Calculated properties

InGaZnO₄ quenched into the amorphous state at 3 K ps⁻¹, O atom (bonded to 2 Ga and 1 Zn; to 1 In, 2 Ga and 1 Zn without the defect; 3.57 Å from the defect) at an O vacancy (charge 0; the missing O was bonded to 3 In and 1 Zn; nearest metals In at 1.4 Å, In at 2.0 Å, In at 2.7 Å, Zn at 2.7 Å and Ga at 3.1 Å) by r2SCAN (remark: such values missed their lab check; a learned potential made the glass; it may ionize in a larger cell) -> ¹⁷O quadrupole coupling constant (C_Q) 4.22 MHz, EFG asymmetry parameter η 0.38
hydroxylated α-cristobalite SiO₂(101) (single silanols, 4.9 OH/nm²), N atom (in Cl3H3MoN2; bonded to 2 H and N; donating an H bond to O) of the adsorbed product of the step O-MoCl4* + N2H4 → O-MoCl3(NHNH2)* + HCl (earlier: MoCl5 binds at O-H and loses Cl as HCl), coverage 0.61 × 10¹⁴ cm⁻² by PBEsol ΔSCF on r²SCAN+rVV10 geometries (remark: its lab check passed, but had no case like this; the product may have lower forms) -> binding energy E_b of the nitrogen 1s level with respect to the vacuum level of the surface without adsorbates (calibrated to one measured line) 405.78 eV